First-principles data

| Crystal | System | Functional | Remark | Result |
|---|---|---|---|---|
| amorphous In-Ga-Zn oxide (In:Ga:Zn = 2:1:3) | hydroxyl's O at interstitial H (charge +1) | HSE06 on r2SCAN geometries | such values missed their lab check; a learned potential made the glass; some sites include a lasting rearrangement of the glass | mean magnitude of the ¹⁷O quadrupolar coupling constant C_Q over 8 sites 4.83 MHz; ¹⁷O C_Q magnitude (min of 8 sites) 2.97 MHz; maximum magnitude of the ¹⁷O quadrupolar coupling constant C_Q over 8 sites 6.25 MHz; SD (1σ) of abs(C_Q) for ¹⁷O over 8 sites 1.04 MHz |
| a-InGaZnO4 obtained at a quenching rate of 3 K ps⁻¹ | O atom (of those within 4 Å) whose 1s level changes most at an O vacancy holding two H (charge 0) | r2SCAN | such values missed their lab check; a learned potential made the glass; some sites include a lasting rearrangement of the glass | mean magnitude of the ¹⁷O quadrupolar coupling constant C_Q over 7 sites 4.63 MHz; ¹⁷O C_Q magnitude (min of 7 sites) 2.15 MHz; maximum magnitude of the ¹⁷O quadrupolar coupling constant C_Q over 7 sites 6.19 MHz; SD (1σ) of abs(C_Q) for ¹⁷O over 7 sites 1.62 MHz |
| amorphous 1:1:4 indium-gallium-zinc oxide | O atom (of those within 4 Å) whose 1s level changes most at an O vacancy holding one H (charge +1) | HSE06 on r2SCAN geometries | such values missed their lab check; a learned potential made the glass; some sites include a lasting rearrangement of the glass | size of the quadrupole coupling C_Q of ¹⁷O (mean over the 3 sites where it's bonded to 4 Zn) 1.76 MHz |
| amorphous 3:1:1 indium-gallium-zinc oxide | O atom (of those within 4 Å) whose 1s level changes most at an O vacancy holding one H (charge -1; with two electrons trapped on metals) | HSE06 on r2SCAN geometries | such values missed their lab check; a learned potential made the glass; most sites may ionize in a larger cell; some sites include a lasting rearrangement of the glass; most sites are probably less stable than at charge +1 | mean magnitude of the ¹⁷O quadrupolar coupling constant C_Q over 9 sites 3.80 MHz; ¹⁷O C_Q magnitude (min of 9 sites) 2.04 MHz; maximum magnitude of the ¹⁷O quadrupolar coupling constant C_Q over 9 sites 5.37 MHz; SD (1σ) of abs(C_Q) for ¹⁷O over 9 sites 1.21 MHz |
| amorphous In-Ga-Zn oxide (In:Ga:Zn = 4:1:1) | hydroxyl's O at interstitial H (charge +1) | LAK on r2SCAN geometries | such values missed their lab check; a learned potential made the glass; some sites aren't minima in HSE06; some sites include a lasting rearrangement of the glass | size of the quadrupole coupling C_Q of ¹⁷O (mean over the 5 sites where it's bonded to 3 In) 5.45 MHz |
| amorphous In-Ga-Zn oxide (In:Ga:Zn = 1:1:2) | O atom (of those within 4 Å) whose 1s level changes most at an O vacancy holding one H (charge +1) | LAK on r2SCAN geometries | such values missed their lab check; a learned potential made the glass; some sites include a lasting rearrangement of the glass | mean magnitude of the ¹⁷O quadrupolar coupling constant C_Q over 17 sites 3.45 MHz; ¹⁷O C_Q magnitude (min of 17 sites) 1.67 MHz; maximum magnitude of the ¹⁷O quadrupolar coupling constant C_Q over 17 sites 5.61 MHz; SD (1σ) of abs(C_Q) for ¹⁷O over 17 sites 1.27 MHz |
| amorphous 4:2:3 indium-gallium-zinc oxide | O atom (of those within 4 Å) whose 1s level changes most at an O vacancy (charge 0) | LAK on r2SCAN geometries | such values missed their lab check; a learned potential made the glass; some sites may ionize in a larger cell; some sites include a lasting rearrangement of the glass | mean magnitude of the ¹⁷O quadrupolar coupling constant C_Q over 19 sites 3.24 MHz; ¹⁷O C_Q magnitude (min of 19 sites) 1.54 MHz; maximum magnitude of the ¹⁷O quadrupolar coupling constant C_Q over 19 sites 4.76 MHz; SD (1σ) of abs(C_Q) for ¹⁷O over 19 sites 1.00 MHz; mean absolute ¹⁷O NQCC (C_Q) for the 3 sites with a first coordination shell of 3 In and 1 Zn 2.42 MHz; size of the quadrupole coupling C_Q of ¹⁷O (mean over the 3 sites where it's bonded to 1 In, 1 Ga and 1 Zn) 4.24 MHz |
| amorphous Ga-Zn mixed oxide with a molar Ga-to-Zn ratio of 1:1 | O atom (of those within 4 Å) whose 1s level changes most at interstitial H (charge -1) | LAK on r2SCAN geometries | such values missed their lab check; a learned potential made the glass; some sites include a lasting rearrangement of the glass; most sites probably have a lower form | mean magnitude of the ¹⁷O quadrupolar coupling constant C_Q over 8 sites 3.85 MHz; ¹⁷O C_Q magnitude (min of 8 sites) 1.86 MHz; maximum magnitude of the ¹⁷O quadrupolar coupling constant C_Q over 8 sites 5.09 MHz; SD (1σ) of abs(C_Q) for ¹⁷O over 8 sites 0.96 MHz |
| am-Ga2O3 | hydroxyl's O at interstitial H (charge -1; with two electrons trapped on metals) | LAK on r2SCAN geometries | such values missed their lab check; a learned potential made the glass; most sites include a lasting rearrangement of the glass; most sites are probably less stable than at charge +1 | mean magnitude of the ¹⁷O quadrupolar coupling constant C_Q over 16 sites 6.28 MHz; ¹⁷O C_Q magnitude (min of 16 sites) 3.99 MHz; maximum magnitude of the ¹⁷O quadrupolar coupling constant C_Q over 16 sites 7.52 MHz; SD (1σ) of abs(C_Q) for ¹⁷O over 16 sites 0.99 MHz |
| amorphous In-Zn mixed oxide with a molar In-to-Zn ratio of 1:1 | hydroxyl's O at interstitial H (charge +1) | HSE06 on r2SCAN geometries | such values missed their lab check; a learned potential made the glass; some sites aren't minima in HSE06; most sites include a lasting rearrangement of the glass | mean magnitude of the ¹⁷O quadrupolar coupling constant C_Q over 15 sites 4.66 MHz; ¹⁷O C_Q magnitude (min of 15 sites) 2.03 MHz; maximum magnitude of the ¹⁷O quadrupolar coupling constant C_Q over 15 sites 6.94 MHz; SD (1σ) of abs(C_Q) for ¹⁷O over 15 sites 1.41 MHz; mean absolute ¹⁷O NQCC (C_Q) for the 5 sites with a first coordination shell of 2 In and 1 Zn 4.39 MHz; size of the quadrupole coupling C_Q of ¹⁷O (mean over the 4 sites where it's bonded to 3 In) 4.82 MHz |
| amorphous 1:2:1 indium-gallium-zinc oxide | O atom (of those within 4 Å) whose 1s level changes most at an O vacancy holding two H (charge 0) | r2SCAN | such values missed their lab check; a learned potential made the glass; some sites include a lasting rearrangement of the glass | mean magnitude of the ¹⁷O quadrupolar coupling constant C_Q over 4 sites 3.44 MHz; ¹⁷O C_Q magnitude (min of 4 sites) 1.95 MHz; maximum magnitude of the ¹⁷O quadrupolar coupling constant C_Q over 4 sites 5.06 MHz; SD (1σ) of abs(C_Q) for ¹⁷O over 4 sites 1.32 MHz |
| amorphous 3:2:1 indium-gallium-zinc oxide | hydroxyl's O at interstitial H (charge +1) | LAK on r2SCAN geometries | such values missed their lab check; a learned potential made the glass; some sites include a lasting rearrangement of the glass | mean magnitude of the ¹⁷O quadrupolar coupling constant C_Q over 8 sites 5.85 MHz; ¹⁷O C_Q magnitude (min of 8 sites) 5.06 MHz; maximum magnitude of the ¹⁷O quadrupolar coupling constant C_Q over 8 sites 6.81 MHz; SD (1σ) of abs(C_Q) for ¹⁷O over 8 sites 0.69 MHz |
| amorphous In-Zn mixed oxide with a molar In-to-Zn ratio of 1:3 | hydroxyl's O at interstitial H (charge +1) | HSE06 on r2SCAN geometries | such values missed their lab check; a learned potential made the glass; some sites include a lasting rearrangement of the glass | mean magnitude of the ¹⁷O quadrupolar coupling constant C_Q over 15 sites 4.72 MHz; ¹⁷O C_Q magnitude (min of 15 sites) 3.11 MHz; maximum magnitude of the ¹⁷O quadrupolar coupling constant C_Q over 15 sites 6.20 MHz; SD (1σ) of abs(C_Q) for ¹⁷O over 15 sites 0.99 MHz; mean absolute ¹⁷O NQCC (C_Q) for the 3 sites with a first coordination shell of 1 In and 2 Zn 5.34 MHz; size of the quadrupole coupling C_Q of ¹⁷O (mean over the 9 sites where it's bonded to 3 Zn) 4.69 MHz |
| amorphous 1:4:1 indium-gallium-zinc oxide | hydroxyl's O at interstitial H (charge +1) | HSE06 on r2SCAN geometries | such values missed their lab check; a learned potential made the glass; some sites include a lasting rearrangement of the glass | mean magnitude of the ¹⁷O quadrupolar coupling constant C_Q over 8 sites 6.28 MHz; ¹⁷O C_Q magnitude (min of 8 sites) 4.06 MHz; maximum magnitude of the ¹⁷O quadrupolar coupling constant C_Q over 8 sites 7.43 MHz; SD (1σ) of abs(C_Q) for ¹⁷O over 8 sites 1.10 MHz |
| amorphous In-Ga mixed oxide with a molar In-to-Ga ratio of 2:1 | hydroxyl's O at interstitial H (charge -1; with two electrons trapped on metals) | LAK on r2SCAN geometries | such values missed their lab check; a learned potential made the glass; some sites may ionize in a larger cell; some sites aren't minima in HSE06; some sites include a lasting rearrangement of the glass; most sites are probably less stable than at charge +1 | mean magnitude of the ¹⁷O quadrupolar coupling constant C_Q over 8 sites 5.17 MHz; ¹⁷O C_Q magnitude (min of 8 sites) 4.08 MHz; maximum magnitude of the ¹⁷O quadrupolar coupling constant C_Q over 8 sites 7.15 MHz; SD (1σ) of abs(C_Q) for ¹⁷O over 8 sites 1.25 MHz |
| amorphous 2:1:2 indium-gallium-zinc oxide | O atom (of those within 4 Å) whose 1s level changes most at an O vacancy holding one H (charge -1; with two electrons trapped on metals) | r2SCAN | such values missed their lab check; a learned potential made the glass; most sites may ionize in a larger cell; some sites aren't minima in HSE06; some sites include a lasting rearrangement of the glass; most sites are probably less stable than at charge +1 | mean magnitude of the ¹⁷O quadrupolar coupling constant C_Q over 10 sites 3.94 MHz; ¹⁷O C_Q magnitude (min of 10 sites) 1.84 MHz; maximum magnitude of the ¹⁷O quadrupolar coupling constant C_Q over 10 sites 6.30 MHz; SD (1σ) of abs(C_Q) for ¹⁷O over 10 sites 1.28 MHz |
| amorphous In-Zn oxide (In:Zn = 5:1) | O atom (of those within 4 Å) whose 1s level changes most at an O vacancy (charge 0) | HSE06 on r2SCAN geometries | such values missed their lab check; a learned potential made the glass; most sites may ionize in a larger cell; some sites aren't minima in HSE06; some sites include a lasting rearrangement of the glass | mean magnitude of the ¹⁷O quadrupolar coupling constant C_Q over 6 sites 4.11 MHz; ¹⁷O C_Q magnitude (min of 6 sites) 0.60 MHz; maximum magnitude of the ¹⁷O quadrupolar coupling constant C_Q over 6 sites 5.80 MHz; SD (1σ) of abs(C_Q) for ¹⁷O over 6 sites 1.95 MHz |